First-principles data

Formula & Symmetry & Functional & Result \\
\hline
AgMoF$_{6}$ & P$\bar{1}$, no. 2 & r2SCAN+U & m*$_{DOS}$ (electrons) 5.3 m_0; CB effective density of states at 300 K 3.1e+20 cm⁻³; energy difference from the first conduction band to the next with the same spin 0.03 eV; energy of the opposite-spin conduction band minimum above the CBM 0.59 eV; hole effective mass 3.0 m_0; density of states effective mass of holes 2.4 m_0 \\
AlTi$_{4}$Te$_{8}$ & F$\bar{4}$3m, no. 216 & r2SCAN + SOC & MAE per unit volume -0.18 MJ/m³; MCA energy -0.13 meV per magnetic atom \\
SrMnCoP2 & I-4m2 & r2SCAN meta-GGA & formation energy per atom -0.86 eV atom⁻¹ \\
BaSrMgAsP & Cmc21 & r2SCAN+rVV10 & a-axis hole effective mass 0.58 m_0; hole effective mass along c 1.2 m_0; effective mass of holes in the b direction 1.3 m_0 \\
Cu5Mn2(PO4)4(OH)2 & P-1 & HSE06 hybrid DFT & calculated direct band gap 3.39 eV \\
Sr$_{6}$Bi$_{2}$PS & P2$_{1}$/c, no. 14 & r2SCAN+rVV10 & V/N 35.9 Å³ per atom \\
TlBaBr$_{3}$ & Cmcm, no. 63 & r2SCAN+rVV10 & VBM-referenced center of mass of the occupied Br 4p partial DOS -1.12 eV \\
Mg$_{6}$ZnIn & P$\bar{6}$m2, no. 187 & r2SCAN meta-GGA & Drude plasma frequency 6.13 eV; root-mean-square Fermi velocity 9.63 ×10⁵ m/s; ρ$_{0λ}$ product 13.4 ×10⁻¹⁶ Ω m²; minimum unscreened plasma frequency 5.88 eV; Drude plasma energy (maximum over directions) 6.25 eV; resistivity–mean free path product along the best axis 13.0 ×10⁻¹⁶ Ω m² \\
Pd13Bi3 & Amm2 & r2SCAN meta-GGA & average QTAIM atomic volume of Pd 16.3 Å3; average QTAIM atomic volume of Bi 18.5 Å3 \\
Ag$_{2}$Zn$_{3}$ & Immm, no. 71 & r2SCAN meta-GGA & zz component of the Ag electric-field-gradient tensor in its principal axis system 1.33 ×10²¹ V/m²; asymmetry parameter η of the Ag EFG tensor 0.23 \\
C$_{13}$H$_{12}$N$_{2}$O$_{2}$ & Cc, no. 9 & r2SCAN+rVV10 & hull distance 201 meV/atom; cohesive energy 5.10 eV atom⁻¹; theoretical density 1.38 g/cm3 \\
YMg$_{5}$Ir$_{2}$ & Immm, no. 71 & r2SCAN meta-GGA & formation energy per atom -0.39 eV atom⁻¹ \\